Calculated properties

We ran binary-encounter-Bethe (BEB) theory on G0W0 levels//ωB97X-D3(BJ) on gaseous CoF2Cl (name: chlorodifluorocobalt) (remark: not checked against measurements) and found that its σ_ion (total, electron impact, 200 eV) is 7.55 Å², its σ_ion (total, electron impact, 500 eV) is 5.01 Å² and its σ_ion (total, electron impact, 1000 eV) is 3.21 Å².